Calculated properties

ordered GeSe0.5S0.5 (Pm, #6) was studied in r2SCAN+rVV10, where its density ρ equals 4.76 g cm⁻³, its energy above the convex hull of competing phases equals 54 meV per atom and its energy of cohesion equals 3.68 eV/atom.